Simulation summary

- orthorhombic Cd1 Cs2 Ge4 (#59), non-spin-polarized: r²SCAN density ρ 4.29 g/cm³, energy of cohesion 2.76 eV per atom
- tetragonal Li1 O2 Ti1 (#141): r²SCAN density ρ 4.18 g/cm³, signed distance to the hull of all other phases (positive above) -18 meV per atom, energy of cohesion 5.86 eV per atom, N(EF) 0.26 per eV per atom; vs experiment: Li1 O2 Ti1 (Fm-3m): density = 3.8 g/cm³ (powder, cubic, disordered Li and Ti)
- VOF (P2/m): r2SCAN+U density ρ 4.40 g/cm³, signed distance to the hull of all other phases (positive above) 64 meV per atom; vs experiment: VOF (rutile, P42/mnm): density = 4.46 g/cm³ (directly observed density)
- orthorhombic Bi1 La1 S5 Sn1 (#26): r2SCAN+rVV10 density ρ 5.86 g/cm³, signed distance to the hull of all other phases (positive above) 50 meV per atom, energy of cohesion 4.31 eV per atom
- orthorhombic Cu3 Ga2 Mn1 Se6 (#43): r²SCAN density ρ 5.41 g/cm³, signed distance to the hull of all other phases (positive above) 5 meV per atom, energy of cohesion 3.55 eV per atom, N(EF) 0.25 per eV per atom
- orthorhombic Cu5 Zr3 (#63), non-spin-polarized: r²SCAN density ρ 7.69 g/cm³, energy of cohesion 4.68 eV per atom, N(EF) 0.86 per eV per atom
- tetragonal Rh3 V5 (#115): r²SCAN density ρ 8.70 g/cm³, signed distance to the hull of all other phases (positive above) 33 meV per atom, energy of cohesion 5.33 eV per atom, N(EF) 1.03 per eV per atom
- Hf3GeSi (Cmmm): r²SCAN density ρ 11.52 g/cm³, energy of cohesion 6.33 eV per atom, N(EF) 0.619 per eV per atom